| compound | space group | case | functional | remark | isotropic ⁹¹Zr HFCC [MHz] |
|---|---|---|---|---|---|
| monoclinic ZrO<sub>2</sub> | P2<sub>1</sub>/c, #14 | nearest-neighbor Ga<sub>Zr</sub>–F<sub>i</sub> pair, charge -1, spin 1/2, about C1 symmetry, nucleus: Zr with 8 O at 2.05 to 2.36 Å, 2.22 Å from the atom with the most spin | DD-PBE0 on HSE06 geometries | this charge is never the stable one; the isotropic part is numerically unsure by about 3 MHz; the isotropic part lacks core polarization | 12.9 |